Simulation summary

Formula  Symmetry  System  expt.  Theory  Remark  Result
Ba2MnWO6  Fm-3m, cubic  temperature: 300, grain: 50  -  Boltzmann equation in PET-OMat, on a structure that the potential relaxed and DFT didn't  -  mean lattice thermal conductivity at 300 K by the Boltzmann equation in a learned potential 4.31 W/(m K); lattice thermal conductivity in its best direction at 300 K by the Boltzmann equation in a learned potential 4.31 W/(m K); lattice thermal conductivity in its worst direction at 300 K by the Boltzmann equation in a learned potential 4.31 W/(m K); ratio of the best direction's lattice thermal conductivity to the worst's at 300 K by the Boltzmann equation in a learned potential 1.00; mean lattice thermal conductivity with one isotope of each element at 300 K by the Boltzmann equation in a learned potential 4.33 W/(m K); mean width of the phonons, as a share of their frequency, at 300 K by the Boltzmann equation in a learned potential 2.18 %
ordered MgSe0.5S0.5  P3m1, trigonal  temperature: 300  -  Boltzmann equation in PET-MAD, on a structure that the potential relaxed and DFT didn't  -  mean lattice thermal conductivity at 300 K by the Boltzmann equation in a learned potential 18.98 W/(m K); lattice thermal conductivity in its best direction at 300 K by the Boltzmann equation in a learned potential 21.03 W/(m K); lattice thermal conductivity in its worst direction at 300 K by the Boltzmann equation in a learned potential 14.89 W/(m K); ratio of the best direction's lattice thermal conductivity to the worst's at 300 K by the Boltzmann equation in a learned potential 1.41; mean lattice thermal conductivity with one isotope of each element at 300 K by the Boltzmann equation in a learned potential 20.30 W/(m K); mean width of the phonons, as a share of their frequency, at 300 K by the Boltzmann equation in a learned potential 0.72 %
Rb3K3BaPb8O12  R3, rhombohedral  temperature: 300  -  Boltzmann equation in PET-MAD, on a structure that the potential relaxed and DFT didn't  -  mean lattice thermal conductivity at 300 K by the Boltzmann equation in a learned potential 0.66 W/(m K); lattice thermal conductivity in its best direction at 300 K by the Boltzmann equation in a learned potential 0.67 W/(m K); lattice thermal conductivity in its worst direction at 300 K by the Boltzmann equation in a learned potential 0.64 W/(m K); ratio of the best direction's lattice thermal conductivity to the worst's at 300 K by the Boltzmann equation in a learned potential 1.04; mean lattice thermal conductivity with one isotope of each element at 300 K by the Boltzmann equation in a learned potential 0.66 W/(m K); mean width of the phonons, as a share of their frequency, at 300 K by the Boltzmann equation in a learned potential 6.75 %
ScAsS3  Pnma, orthorhombic  temperature: 300  -  Boltzmann equation in PET-MAD, on a structure that the potential relaxed and DFT didn't  -  mean lattice thermal conductivity at 300 K by the Boltzmann equation in a learned potential 4.36 W/(m K); lattice thermal conductivity in its best direction at 300 K by the Boltzmann equation in a learned potential 8.77 W/(m K); lattice thermal conductivity in its worst direction at 300 K by the Boltzmann equation in a learned potential 1.65 W/(m K); ratio of the best direction's lattice thermal conductivity to the worst's at 300 K by the Boltzmann equation in a learned potential 5.33; mean lattice thermal conductivity with one isotope of each element at 300 K by the Boltzmann equation in a learned potential 4.37 W/(m K); mean width of the phonons, as a share of their frequency, at 300 K by the Boltzmann equation in a learned potential 1.86 %
ordered CdSn0.5Si0.5As2  I-4, tetragonal  temperature: 300, grain: 50  -  Boltzmann equation in PET-MAD, on a structure that the potential relaxed and DFT didn't  -  mean lattice thermal conductivity at 300 K by the Boltzmann equation in a learned potential 6.65 W/(m K); lattice thermal conductivity in its best direction at 300 K by the Boltzmann equation in a learned potential 6.84 W/(m K); lattice thermal conductivity in its worst direction at 300 K by the Boltzmann equation in a learned potential 6.29 W/(m K); ratio of the best direction's lattice thermal conductivity to the worst's at 300 K by the Boltzmann equation in a learned potential 1.09; mean lattice thermal conductivity with one isotope of each element at 300 K by the Boltzmann equation in a learned potential 6.75 W/(m K); mean width of the phonons, as a share of their frequency, at 300 K by the Boltzmann equation in a learned potential 1.11 %
Ta9Co8CuZnGe8  P31m  temperature: 300  -  Boltzmann equation in PET-MAD, on a structure that the potential relaxed and DFT didn't  -  mean lattice thermal conductivity at 300 K by the Boltzmann equation in a learned potential 14.55 W/(m K); lattice thermal conductivity in its best direction at 300 K by the Boltzmann equation in a learned potential 14.66 W/(m K); lattice thermal conductivity in its worst direction at 300 K by the Boltzmann equation in a learned potential 14.31 W/(m K); ratio of the best direction's lattice thermal conductivity to the worst's at 300 K by the Boltzmann equation in a learned potential 1.02; mean lattice thermal conductivity with one isotope of each element at 300 K by the Boltzmann equation in a learned potential 14.66 W/(m K); mean width of the phonons, as a share of their frequency, at 300 K by the Boltzmann equation in a learned potential 0.53 %
NaMgAlP2  P3m1  temperature: 300  -  Boltzmann equation in PET-MAD, on a structure that the potential relaxed and DFT didn't  -  mean lattice thermal conductivity at 300 K by the Boltzmann equation in a learned potential 5.25 W/(m K); lattice thermal conductivity in its best direction at 300 K by the Boltzmann equation in a learned potential 7.03 W/(m K); lattice thermal conductivity in its worst direction at 300 K by the Boltzmann equation in a learned potential 1.68 W/(m K); ratio of the best direction's lattice thermal conductivity to the worst's at 300 K by the Boltzmann equation in a learned potential 4.18; mean lattice thermal conductivity with one isotope of each element at 300 K by the Boltzmann equation in a learned potential 5.29 W/(m K); mean width of the phonons, as a share of their frequency, at 300 K by the Boltzmann equation in a learned potential 1.67 %
3R-CuInO2  -  temperature: 300, grain: 50  -  Boltzmann equation in PET-MAD, on a structure that the potential relaxed and DFT didn't  -  mean lattice thermal conductivity at 300 K by the Boltzmann equation in a learned potential 18.20 W/(m K); lattice thermal conductivity in its best direction at 300 K by the Boltzmann equation in a learned potential 25.13 W/(m K); lattice thermal conductivity in its worst direction at 300 K by the Boltzmann equation in a learned potential 14.73 W/(m K); ratio of the best direction's lattice thermal conductivity to the worst's at 300 K by the Boltzmann equation in a learned potential 1.71; mean lattice thermal conductivity with one isotope of each element at 300 K by the Boltzmann equation in a learned potential 18.58 W/(m K); mean width of the phonons, as a share of their frequency, at 300 K by the Boltzmann equation in a learned potential 1.40 %
La2ZnB2O7  P-421m, tetragonal  temperature: 300  -  Boltzmann equation in PET-MAD, on a structure that the potential relaxed and DFT didn't  -  mean lattice thermal conductivity at 300 K by the Boltzmann equation in a learned potential 5.42 W/(m K); lattice thermal conductivity in its best direction at 300 K by the Boltzmann equation in a learned potential 5.64 W/(m K); lattice thermal conductivity in its worst direction at 300 K by the Boltzmann equation in a learned potential 4.97 W/(m K); ratio of the best direction's lattice thermal conductivity to the worst's at 300 K by the Boltzmann equation in a learned potential 1.13; mean lattice thermal conductivity with one isotope of each element at 300 K by the Boltzmann equation in a learned potential 5.44 W/(m K); mean width of the phonons, as a share of their frequency, at 300 K by the Boltzmann equation in a learned potential 2.08 %
Be2TiGeN4  Pmn21, orthorhombic  temperature: 300, grain: 20  -  Boltzmann equation in PET-MAD, on a structure that the potential relaxed and DFT didn't  -  mean lattice thermal conductivity at 300 K by the Boltzmann equation in a learned potential 33.43 W/(m K); lattice thermal conductivity in its best direction at 300 K by the Boltzmann equation in a learned potential 39.47 W/(m K); lattice thermal conductivity in its worst direction at 300 K by the Boltzmann equation in a learned potential 29.42 W/(m K); ratio of the best direction's lattice thermal conductivity to the worst's at 300 K by the Boltzmann equation in a learned potential 1.34; mean lattice thermal conductivity with one isotope of each element at 300 K by the Boltzmann equation in a learned potential 36.09 W/(m K); mean width of the phonons, as a share of their frequency, at 300 K by the Boltzmann equation in a learned potential 0.49 %
HoCo3O6  C2/m  temperature: 300  -  Boltzmann equation in PET-OMat, on a structure that the potential relaxed and DFT didn't  -  mean lattice thermal conductivity at 300 K by the Boltzmann equation in a learned potential 19.11 W/(m K); lattice thermal conductivity in its best direction at 300 K by the Boltzmann equation in a learned potential 27.52 W/(m K); lattice thermal conductivity in its worst direction at 300 K by the Boltzmann equation in a learned potential 8.07 W/(m K); ratio of the best direction's lattice thermal conductivity to the worst's at 300 K by the Boltzmann equation in a learned potential 3.41; mean lattice thermal conductivity with one isotope of each element at 300 K by the Boltzmann equation in a learned potential 19.12 W/(m K); mean width of the phonons, as a share of their frequency, at 300 K by the Boltzmann equation in a learned potential 0.80 %
Cs2Cd2Te3  C2/c, monoclinic  temperature: 300  -  Boltzmann equation in PET-MAD, on a structure that the potential relaxed and DFT didn't  -  mean lattice thermal conductivity at 300 K by the Boltzmann equation in a learned potential 0.36 W/(m K); lattice thermal conductivity in its best direction at 300 K by the Boltzmann equation in a learned potential 0.44 W/(m K); lattice thermal conductivity in its worst direction at 300 K by the Boltzmann equation in a learned potential 0.31 W/(m K); ratio of the best direction's lattice thermal conductivity to the worst's at 300 K by the Boltzmann equation in a learned potential 1.41; mean lattice thermal conductivity with one isotope of each element at 300 K by the Boltzmann equation in a learned potential 0.37 W/(m K); mean width of the phonons, as a share of their frequency, at 300 K by the Boltzmann equation in a learned potential 4.40 %
Cs2HfO3  Cmcm, orthorhombic  temperature: 300  -  Boltzmann equation in PET-MAD, on a structure that the potential relaxed and DFT didn't  -  mean lattice thermal conductivity at 300 K by the Boltzmann equation in a learned potential 1.40 W/(m K); lattice thermal conductivity in its best direction at 300 K by the Boltzmann equation in a learned potential 2.66 W/(m K); lattice thermal conductivity in its worst direction at 300 K by the Boltzmann equation in a learned potential 0.74 W/(m K); ratio of the best direction's lattice thermal conductivity to the worst's at 300 K by the Boltzmann equation in a learned potential 3.59; mean lattice thermal conductivity with one isotope of each element at 300 K by the Boltzmann equation in a learned potential 1.41 W/(m K); mean width of the phonons, as a share of their frequency, at 300 K by the Boltzmann equation in a learned potential 5.00 %
ZnIn2GeN4  Pmn21, orthorhombic  temperature: 300, grain: 20  -  Boltzmann equation in PET-MAD, on a structure that the potential relaxed and DFT didn't  -  mean lattice thermal conductivity at 300 K by the Boltzmann equation in a learned potential 35.60 W/(m K); lattice thermal conductivity in its best direction at 300 K by the Boltzmann equation in a learned potential 37.42 W/(m K); lattice thermal conductivity in its worst direction at 300 K by the Boltzmann equation in a learned potential 33.73 W/(m K); ratio of the best direction's lattice thermal conductivity to the worst's at 300 K by the Boltzmann equation in a learned potential 1.11; mean lattice thermal conductivity with one isotope of each element at 300 K by the Boltzmann equation in a learned potential 36.71 W/(m K); mean width of the phonons, as a share of their frequency, at 300 K by the Boltzmann equation in a learned potential 0.70 %
CdGa2SiP4  I-42m, tetragonal  temperature: 300  -  Boltzmann equation in PET-MAD, on a structure that the potential relaxed and DFT didn't  -  mean lattice thermal conductivity at 300 K by the Boltzmann equation in a learned potential 18.93 W/(m K); lattice thermal conductivity in its best direction at 300 K by the Boltzmann equation in a learned potential 19.83 W/(m K); lattice thermal conductivity in its worst direction at 300 K by the Boltzmann equation in a learned potential 17.13 W/(m K); ratio of the best direction's lattice thermal conductivity to the worst's at 300 K by the Boltzmann equation in a learned potential 1.16; mean lattice thermal conductivity with one isotope of each element at 300 K by the Boltzmann equation in a learned potential 19.61 W/(m K); mean width of the phonons, as a share of their frequency, at 300 K by the Boltzmann equation in a learned potential 0.78 %
ordered GaSb0.8P0.2  P21, monoclinic  temperature: 300  -  Boltzmann equation in PET-MAD, on a structure that the potential relaxed and DFT didn't  -  mean lattice thermal conductivity at 300 K by the Boltzmann equation in a learned potential 13.81 W/(m K); lattice thermal conductivity in its best direction at 300 K by the Boltzmann equation in a learned potential 14.25 W/(m K); lattice thermal conductivity in its worst direction at 300 K by the Boltzmann equation in a learned potential 13.29 W/(m K); ratio of the best direction's lattice thermal conductivity to the worst's at 300 K by the Boltzmann equation in a learned potential 1.07; mean lattice thermal conductivity with one isotope of each element at 300 K by the Boltzmann equation in a learned potential 13.99 W/(m K); mean width of the phonons, as a share of their frequency, at 300 K by the Boltzmann equation in a learned potential 0.48 %
MgHfN2  R-3m, rhombohedral  temperature: 300  -  Boltzmann equation in PET-MAD, on a structure that the potential relaxed and DFT didn't  -  mean lattice thermal conductivity at 300 K by the Boltzmann equation in a learned potential 18.25 W/(m K); lattice thermal conductivity in its best direction at 300 K by the Boltzmann equation in a learned potential 20.53 W/(m K); lattice thermal conductivity in its worst direction at 300 K by the Boltzmann equation in a learned potential 13.71 W/(m K); ratio of the best direction's lattice thermal conductivity to the worst's at 300 K by the Boltzmann equation in a learned potential 1.50; mean lattice thermal conductivity with one isotope of each element at 300 K by the Boltzmann equation in a learned potential 18.55 W/(m K); mean width of the phonons, as a share of their frequency, at 300 K by the Boltzmann equation in a learned potential 1.83 %
BaZnBr4  Pnna, orthorhombic  temperature: 300  -  Boltzmann equation in PET-MAD, on a structure that the potential relaxed and DFT didn't  -  mean lattice thermal conductivity at 300 K by the Boltzmann equation in a learned potential 0.45 W/(m K); lattice thermal conductivity in its best direction at 300 K by the Boltzmann equation in a learned potential 0.52 W/(m K); lattice thermal conductivity in its worst direction at 300 K by the Boltzmann equation in a learned potential 0.34 W/(m K); ratio of the best direction's lattice thermal conductivity to the worst's at 300 K by the Boltzmann equation in a learned potential 1.56; mean lattice thermal conductivity with one isotope of each element at 300 K by the Boltzmann equation in a learned potential 0.45 W/(m K); mean width of the phonons, as a share of their frequency, at 300 K by the Boltzmann equation in a learned potential 5.29 %
CuZnO2  P42/mmc  temperature: 300  -  Boltzmann equation in PET-OMat, on a structure that the potential relaxed and DFT didn't  without scattering by spins  mean lattice thermal conductivity at 300 K by the Boltzmann equation in a learned potential 17.56 W/(m K); lattice thermal conductivity in its best direction at 300 K by the Boltzmann equation in a learned potential 20.86 W/(m K); lattice thermal conductivity in its worst direction at 300 K by the Boltzmann equation in a learned potential 10.97 W/(m K); ratio of the best direction's lattice thermal conductivity to the worst's at 300 K by the Boltzmann equation in a learned potential 1.90; mean lattice thermal conductivity with one isotope of each element at 300 K by the Boltzmann equation in a learned potential 18.20 W/(m K); lattice thermal conductivity along a at 300 K by the Boltzmann equation in a learned potential 20.86 W/(m K)
In3AsP2  Imm2  temperature: 300  -  Boltzmann equation in PET-MAD, on a structure that the potential relaxed and DFT didn't  -  mean lattice thermal conductivity at 300 K by the Boltzmann equation in a learned potential 36.20 W/(m K); lattice thermal conductivity in its best direction at 300 K by the Boltzmann equation in a learned potential 38.18 W/(m K); lattice thermal conductivity in its worst direction at 300 K by the Boltzmann equation in a learned potential 35.00 W/(m K); ratio of the best direction's lattice thermal conductivity to the worst's at 300 K by the Boltzmann equation in a learned potential 1.09; mean lattice thermal conductivity with one isotope of each element at 300 K by the Boltzmann equation in a learned potential 36.29 W/(m K); mean width of the phonons, as a share of their frequency, at 300 K by the Boltzmann equation in a learned potential 0.77 %
K2AgAl3Te6  C2/c, monoclinic  temperature: 300  -  Boltzmann equation in PET-MAD, on a structure that the potential relaxed and DFT didn't  -  mean lattice thermal conductivity at 300 K by the Boltzmann equation in a learned potential 0.50 W/(m K); lattice thermal conductivity in its best direction at 300 K by the Boltzmann equation in a learned potential 0.64 W/(m K); lattice thermal conductivity in its worst direction at 300 K by the Boltzmann equation in a learned potential 0.29 W/(m K); ratio of the best direction's lattice thermal conductivity to the worst's at 300 K by the Boltzmann equation in a learned potential 2.24; mean lattice thermal conductivity with one isotope of each element at 300 K by the Boltzmann equation in a learned potential 0.50 W/(m K); mean width of the phonons, as a share of their frequency, at 300 K by the Boltzmann equation in a learned potential 3.20 %
Ba2CaSb2  P21/c  temperature: 300  -  Boltzmann equation in PET-MAD, on a structure that the potential relaxed and DFT didn't  -  mean lattice thermal conductivity at 300 K by the Boltzmann equation in a learned potential 0.67 W/(m K); lattice thermal conductivity in its best direction at 300 K by the Boltzmann equation in a learned potential 0.75 W/(m K); lattice thermal conductivity in its worst direction at 300 K by the Boltzmann equation in a learned potential 0.58 W/(m K); ratio of the best direction's lattice thermal conductivity to the worst's at 300 K by the Boltzmann equation in a learned potential 1.28; mean lattice thermal conductivity with one isotope of each element at 300 K by the Boltzmann equation in a learned potential 0.67 W/(m K); mean width of the phonons, as a share of their frequency, at 300 K by the Boltzmann equation in a learned potential 2.12 %
Ba2LaPN4  P21/m, monoclinic  temperature: 300  -  Boltzmann equation in PET-MAD, on a structure that the potential relaxed and DFT didn't  -  mean lattice thermal conductivity at 300 K by the Boltzmann equation in a learned potential 2.31 W/(m K); lattice thermal conductivity in its best direction at 300 K by the Boltzmann equation in a learned potential 3.34 W/(m K); lattice thermal conductivity in its worst direction at 300 K by the Boltzmann equation in a learned potential 1.48 W/(m K); ratio of the best direction's lattice thermal conductivity to the worst's at 300 K by the Boltzmann equation in a learned potential 2.26; mean lattice thermal conductivity with one isotope of each element at 300 K by the Boltzmann equation in a learned potential 2.32 W/(m K); mean width of the phonons, as a share of their frequency, at 300 K by the Boltzmann equation in a learned potential 1.74 %
BaCdS2  Pbca  temperature: 300  -  Boltzmann equation in PET-MAD, on a structure that the potential relaxed and DFT didn't  -  mean lattice thermal conductivity at 300 K by the Boltzmann equation in a learned potential 1.64 W/(m K); mean lattice thermal conductivity with one isotope of each element at 300 K by the Boltzmann equation in a learned potential 1.65 W/(m K); mean width of the phonons, as a share of their frequency, at 300 K by the Boltzmann equation in a learned potential 3.19 %; share of the lattice thermal conductivity that is tunnelling between modes at 300 K by the Boltzmann equation in a learned potential 23.99 %; share of the heat-carrying phonons' scattering that is by four-phonon collisions at 300 K by the Boltzmann equation in a learned potential 6.1 %; free path beyond which half of the heat is carried at 300 K by the Boltzmann equation in a learned potential 24.7 nm
BeB2CN4  I-42m  temperature: 300  -  Boltzmann equation in PET-MAD, on a structure that the potential relaxed and DFT didn't  -  mean lattice thermal conductivity at 300 K by the Boltzmann equation in a learned potential 552.63 W/(m K); lattice thermal conductivity in its best direction at 300 K by the Boltzmann equation in a learned potential 566.63 W/(m K); lattice thermal conductivity in its worst direction at 300 K by the Boltzmann equation in a learned potential 524.62 W/(m K); ratio of the best direction's lattice thermal conductivity to the worst's at 300 K by the Boltzmann equation in a learned potential 1.08; mean lattice thermal conductivity with one isotope of each element at 300 K by the Boltzmann equation in a learned potential 673.95 W/(m K); mean width of the phonons, as a share of their frequency, at 300 K by the Boltzmann equation in a learned potential 0.06 %
HgNiO2  R-3m  temperature: 300, grain: 50  -  Boltzmann equation in PET-OMat, on a structure that the potential relaxed and DFT didn't  -  mean lattice thermal conductivity at 300 K by the Boltzmann equation in a learned potential 18.87 W/(m K); lattice thermal conductivity in its best direction at 300 K by the Boltzmann equation in a learned potential 28.51 W/(m K); lattice thermal conductivity in its worst direction at 300 K by the Boltzmann equation in a learned potential 14.04 W/(m K); ratio of the best direction's lattice thermal conductivity to the worst's at 300 K by the Boltzmann equation in a learned potential 2.03; mean lattice thermal conductivity with one isotope of each element at 300 K by the Boltzmann equation in a learned potential 19.31 W/(m K); mean width of the phonons, as a share of their frequency, at 300 K by the Boltzmann equation in a learned potential 1.62 %
HfO2  P21/c, monoclinic  temperature: 300, grain: 20  HfO2 (phase not stated): thermal conductivity = 1.14 W/(m K) (298 to 698 K)  Boltzmann equation in PET-MAD, on a structure that the potential relaxed and DFT didn't  -  mean lattice thermal conductivity at 300 K by the Boltzmann equation in a learned potential 12.34 W/(m K); lattice thermal conductivity in its best direction at 300 K by the Boltzmann equation in a learned potential 13.21 W/(m K); lattice thermal conductivity in its worst direction at 300 K by the Boltzmann equation in a learned potential 10.67 W/(m K); ratio of the best direction's lattice thermal conductivity to the worst's at 300 K by the Boltzmann equation in a learned potential 1.24; mean lattice thermal conductivity with one isotope of each element at 300 K by the Boltzmann equation in a learned potential 12.39 W/(m K); mean width of the phonons, as a share of their frequency, at 300 K by the Boltzmann equation in a learned potential 1.40 %
PbYAlTe4  Pnma  temperature: 300  -  Boltzmann equation in PET-MAD, on a structure that the potential relaxed and DFT didn't  -  mean lattice thermal conductivity at 300 K by the Boltzmann equation in a learned potential 0.83 W/(m K); lattice thermal conductivity in its best direction at 300 K by the Boltzmann equation in a learned potential 0.99 W/(m K); lattice thermal conductivity in its worst direction at 300 K by the Boltzmann equation in a learned potential 0.60 W/(m K); ratio of the best direction's lattice thermal conductivity to the worst's at 300 K by the Boltzmann equation in a learned potential 1.64; mean lattice thermal conductivity with one isotope of each element at 300 K by the Boltzmann equation in a learned potential 0.83 W/(m K); mean width of the phonons, as a share of their frequency, at 300 K by the Boltzmann equation in a learned potential 2.43 %
PbZrSe3  Pnma, orthorhombic  temperature: 300  -  Boltzmann equation in PET-MAD, on a structure that the potential relaxed and DFT didn't  -  mean lattice thermal conductivity at 300 K by the Boltzmann equation in a learned potential 0.82 W/(m K); lattice thermal conductivity in its best direction at 300 K by the Boltzmann equation in a learned potential 1.72 W/(m K); mean lattice thermal conductivity with one isotope of each element at 300 K by the Boltzmann equation in a learned potential 0.82 W/(m K); mean width of the phonons, as a share of their frequency, at 300 K by the Boltzmann equation in a learned potential 4.72 %; share of the lattice thermal conductivity that is tunnelling between modes at 300 K by the Boltzmann equation in a learned potential 14.95 %; share of the heat-carrying phonons' scattering that is by four-phonon collisions at 300 K by the Boltzmann equation in a learned potential 15.4 %
ZnNiO3  R-3  temperature: 300  -  Boltzmann equation in PET-MAD, on a structure that the potential relaxed and DFT didn't  -  mean lattice thermal conductivity at 300 K by the Boltzmann equation in a learned potential 10.56 W/(m K); lattice thermal conductivity in its best direction at 300 K by the Boltzmann equation in a learned potential 11.76 W/(m K); lattice thermal conductivity in its worst direction at 300 K by the Boltzmann equation in a learned potential 8.16 W/(m K); ratio of the best direction's lattice thermal conductivity to the worst's at 300 K by the Boltzmann equation in a learned potential 1.44; mean lattice thermal conductivity with one isotope of each element at 300 K by the Boltzmann equation in a learned potential 10.81 W/(m K); mean width of the phonons, as a share of their frequency, at 300 K by the Boltzmann equation in a learned potential 1.29 %
ordered Rb0.5Na0.5AlBiSb3  Pmn21, orthorhombic  temperature: 300  -  Boltzmann equation in PET-MAD, on a structure that the potential relaxed and DFT didn't  -  mean lattice thermal conductivity at 300 K by the Boltzmann equation in a learned potential 0.54 W/(m K); lattice thermal conductivity in its best direction at 300 K by the Boltzmann equation in a learned potential 1.01 W/(m K); lattice thermal conductivity in its worst direction at 300 K by the Boltzmann equation in a learned potential 0.29 W/(m K); ratio of the best direction's lattice thermal conductivity to the worst's at 300 K by the Boltzmann equation in a learned potential 3.52; mean lattice thermal conductivity with one isotope of each element at 300 K by the Boltzmann equation in a learned potential 0.54 W/(m K); mean width of the phonons, as a share of their frequency, at 300 K by the Boltzmann equation in a learned potential 5.21 %
Be2BPN4  I-4, tetragonal  temperature: 300  -  Boltzmann equation in PET-MAD, on a structure that the potential relaxed and DFT didn't  -  mean lattice thermal conductivity at 300 K by the Boltzmann equation in a learned potential 259.31 W/(m K); lattice thermal conductivity in its best direction at 300 K by the Boltzmann equation in a learned potential 263.94 W/(m K); lattice thermal conductivity in its worst direction at 300 K by the Boltzmann equation in a learned potential 256.99 W/(m K); ratio of the best direction's lattice thermal conductivity to the worst's at 300 K by the Boltzmann equation in a learned potential 1.03; mean lattice thermal conductivity with one isotope of each element at 300 K by the Boltzmann equation in a learned potential 270.10 W/(m K); mean width of the phonons, as a share of their frequency, at 300 K by the Boltzmann equation in a learned potential 0.11 %